compound; space group; method; result
HfTi2NiRh2Al3; Amm2; DFT (r2SCAN); volume per atom 15.2 Å^3/atom
guanine (C5H5N5O); P21/c; r2SCAN+rVV10; average electron effective mass 3.30 m₀
Sc6NiAg2; Amm2; DFT (r2SCAN); "n(Sc 3d) per atom summed over filled states 1.8; occupied Sc 3d band center relative to the Fermi level -1.26 eV; n(Ni 3d) per atom summed over filled states 8.8; occupied Ni 3d band center relative to the Fermi level -2.41 eV; n(Ag 4d) per atom summed over filled states 9.7; occupied Ag 4d band center relative to the Fermi level -5.26 eV"
strontium cerium hafnium oxide Sr2CeHfO6; P21/c, monoclinic; DFT (r2SCAN); calculated VBM–CBM gap 2.65 eV
Na3TiV2Te6; C2/m; hybrid DFT (HSE06); calculated minimum direct band gap 0.61 eV
lead magnesium rhenium oxide Pb2MgReO6; Fm-3m, cubic; DFT (r2SCAN); volume per atom 12.6 Å^3/atom
La5Rh2Ag; I4/mcm; DFT (r2SCAN); "n(Ag 4d) per atom summed over filled states 9.7; occupied Ag 4d band center relative to the Fermi level -4.99 eV"
cesium cerium tin sulfide Cs3Ce3SnS8; R-3m, rhombohedral; hybrid DFT (HSE06); calculated minimum direct band gap 0.74 eV
GeSiTe3; P-31m; r2SCAN+rVV10; "imaginary part of the interband dielectric function at 3 eV 19; imaginary part of the interband dielectric function at 5 eV 11"
barium indium oxide Ba2In2O5; P4/mmm, tetragonal; DFT (r2SCAN); "DOS effective mass md* of the conduction band 0.23 m₀; NC (300 K) 2.7e+18 per cm³; energy separation between the two lowest conduction bands 2.44 eV; hole effective mass 0.90 m₀; hole DOS effective mass 2.4 m₀; effective density of states in the valence band at room temperature 9.5e+19 per cm³"
Br2F5; P-1, triclinic; r2SCAN+rVV10; average electron effective mass 19.00 m₀
Zr4GaSi; P4/mcc; DFT (r2SCAN); "Ga quadrupolar coupling constant CQ (absolute value) 27.8 MHz; maximum gallium nuclear quadrupole resonance (NQR) frequency 13.9 MHz; EFG Vzz (Si) 4.86 ×10²¹ V/m²; ηQ(Si) 0.00"